Computed values

| Compound | Case | Method | Remark | Result |
|---|---|---|---|---|
| NH2NH adsorbed on the Ru(10-11) surface | - | rev-vdW-DF2 | - | net Bader charge on the adsorbate -0.26 e; work function change on adsorption (one adsorbate per 0.93 nm²) -1.12 eV; highest harmonic wavenumber of the adsorbate 3375 cm-1 |
| Cu(C2H5)* on Al-terminated θ-CuAl2(001) | - | rev-vdW-DF2 | - | net Bader charge on the adsorbate -0.80 e; work function change on adsorption (one adsorbate per 1.46 nm²) 0.20 eV; highest harmonic wavenumber of the adsorbate 2987 cm-1 |
| thiophene adsorbed on amorphous SiO2 with 4.1 Si-CH3 per nm² | coverage 0.69 per nm², intact | r²SCAN+rVV10 | one small patch, and a learned potential made the glass | net Bader charge on the adsorbate 0.03 e; vacuum level shift on adsorption 0.03 eV |
| NCCN adsorbed on Ir(211) | - | rev-vdW-DF2 | - | net Bader charge on the adsorbate -0.89 e; work function change on adsorption (one adsorbate per 1.09 nm²) 0.74 eV; highest harmonic wavenumber of the adsorbate 2191 cm-1 |
| Rh(C2H4)(CO)2 adsorbed on Rh(111) | - | rev-vdW-DF2 | - | net Bader charge on the adsorbate -0.33 e; work function change on adsorption (one adsorbate per 1.01 nm²) -0.24 eV; highest harmonic wavenumber of the adsorbate 3133 cm-1 |
| HfF4 over Mo(110) half covered by a (2×1) O adlayer in threefold hollows | coverage 0.89 per nm², intact | r²SCAN+rVV10 | - | net Bader charge on the adsorbate -0.08 e; work function change on adsorption 0.57 eV |
| distorted cubic TaN(100), bare, with adsorbed SiH3(NiPr2) | coverage 0.65 per nm², intact | r²SCAN+rVV10 | the thin slab distorts; the surface is metastable, as it has a lower form; at best metastable, as a reacted form is lower in r2SCAN+rVV10 | net Bader charge on the adsorbate 0.16 e; work function change on adsorption -0.33 eV |
| Al(CH3) adsorbed on Al-terminated RuAl(100) | - | rev-vdW-DF2 | - | net Bader charge on the adsorbate -0.54 e; work function change on adsorption (one adsorbate per 1.07 nm²) 0.34 eV; highest harmonic wavenumber of the adsorbate 3003 cm-1 |